Simulation summary

- Im-3m Na(111) on Cmcm Y3Ge4(001), fit 2: r²SCAN+rVV10 work of separation 0.983 J/m², shortest distance across 2.91 Å, contact potential -1.70 eV
- ZrO2(001) (P42/nmc) on MgPdF6(01-12) (R-3): r²SCAN+rVV10 work of separation 1.11 J/m², shortest distance across 2.03 Å, interface dipole -0.404 eV
- GeO2(10-10) (P3121)/ScAl3N4(010) (Cm) [wurtzite (11-20)] interface: r²SCAN+rVV10 with HSE06 band edges valence offset (film less substrate) -1.35 eV, conduction offset (film less substrate) -0.962 eV
- TiN(100) (Fm-3m) on SrNiF6(11-20) (R-3m): r²SCAN+rVV10 (remark: this method failed a lab check: work of separation) work of separation 3.83 J/m²